The (001) surface of BaCu3O4 (Cmmm) was studied in RPBE (remark: on (001), next to Cu and O), where its energy of H2's fragments side by side in RPBE equals 0.37 eV. Cu1 Li1 P1 (001) (P4/nmm, tetragonal) was studied in RPBE (remark: on (001), next to P), where its energy of H2's fragments side by side in RPBE equals 0.09 eV. Within RPBE, Cd2 Hg1 Y1 (110) (Cmcm, orthorhombic) (remark: on (110), next to Cd and Y) is found to have an energy of H2's fragments side by side in RPBE of 0.20 eV. The (010) surface of Cu2ZnSiTeS3 (Cm) was studied in RPBE (remark: on (010), next to Cu, S and Zn), where its energy of H2's fragments side by side in RPBE equals 0.33 eV. Rh4 Sc5 Si10 (110) (P4/mbm, tetragonal) was studied in RPBE (remark: on (110), next to Sc and Si), where its energy of H2's fragments side by side in RPBE equals -0.46 eV. The (103) surface of NdNi2Ge2 (I4/mmm) was studied in RPBE (remark: on (103), next to Nd and Ni), where its energy of H2's fragments side by side in RPBE equals 0.36 eV. Within RPBE, Si3 Ti2 (112) (Pmmn, orthorhombic) (remark: on (112), next to Si and Ti) is found to have an energy of H2's fragments side by side in RPBE of -0.25 eV. The (11-20) surface of ZnAlSbTe (R3m) was studied in RPBE (remark: on (11−20), nearest to Al and Sb), where its energy of H2's fragments side by side in RPBE equals 0.42 eV. Mg2 Ni1 Sc1 (001) (I4/mmm, tetragonal) was studied in RPBE (remark: on the ScMg side of (001), next to Mg and Sc), where its energy of H2's fragments side by side in RPBE equals -0.71 eV. Within RPBE, Al2 Si1 Ti1 (112) (I4/mmm, tetragonal) (remark: on (112), next to Al and Ti) is found to have an energy of H2's fragments side by side in RPBE of 0.11 eV.